compound	space group	system	method	density of states within about 0.2 eV of the Fermi level [states/eV per atom]
LaIrPdSb2	P4/nmm	uniaxial strain ∥ [001]: -1.5%	vdW-DF-C09	0.423